{"formula": "BaTa2Nb2O6", "sg": "#123", "xc": "linear response in r²SCAN", "electron-phonon coupling λ in r2SCAN": 0.23}
{"formula": "SrAg2", "sg": "#74", "xc": "anisotropic Eliashberg theory in PBEsol", "superconducting temperature by anisotropic Eliashberg theory [K]": 0.0}
{"formula": "FeGaN2", "sg": "I-42d", "xc": "r²SCANh", "band gap by r2SCANh [eV]": 2.72, "excess of the least direct gap over the band gap by r2SCANh [eV]": 0.29}
{"formula": "SrMg2Ag", "sg": "#63", "xc": "r2SCAN", "share of sunlight that a flat surface absorbs [%]": 28, "plasmonic quality −ε1/ε2 at 300 nm": 1.44, "reflectance at 300 nm [%]": 61, "transmittance of daylight through a film 10 nm thick [%]": 26}